DFT results

## amorphous SiO₂ with a surface OH concentration of 4.1 × 10¹⁴ cm⁻², etch step (*O)3SiF + HBr(g) → (*O)2SiBrF + *OH (HBr breaking the Si-O back bond), reacting Si: initial d(Si-F) = 1.58 Å, d(Si-O) = 1.60, 1.61, 1.63 Å, 1.63 Å bond broken, 1.45 nm² supercell
r2SCAN+rVV10 results
remark: one patch of a glass that a learned potential made; one site of one small amorphous model; the reference surface relaxed to a lower form; the surface is metastable, as it has a lower form; so low a frequency is only rough
lower limit for the imaginary reaction-coordinate frequency of the activated complex: 65 cm^-1

## monoclinic HfO₂(-111) hydroxylated to 2.3 terminal OH/nm² and 2.3 bridging OH/nm², reaction O-TaCl4* + H2O → O-TaCl3(OH)* + HCl (co-reactant's ligand exchange; following O-H* + TaCl5 → O-TaCl4* + HCl; the grafted Ta is bonded to two O of the surface), A_cell = 1.31 nm²
r2SCAN+rVV10 results
remark: the reference surface relaxed to a lower form; the saddle covers only part of the step; the surface rearranged as it relaxed; so low a frequency is only rough
lower limit for the imaginary reaction-coordinate frequency of the activated complex: 37 cm^-1